Simulation summary

tetragonal HfLa2Mg (P4/mmm) | r²SCAN | absorption of a small sphere in water (400 to 700 nm): 16 μm²/μm³ | absorption of a small sphere in water (700 to 1350 nm): 3.8 μm²/μm³
trigonal Ge2K2O7Pb2 (P-3) | r²SCAN | bulk over shear modulus: 1.83 | longitudinal sound speed: 3.74 km/s | transverse sound speed: 2.10 km/s | mean sound speed: 2.34 km/s | Debye temperature: 267 K | minimum lattice thermal conductivity: 0.65 W/(m K)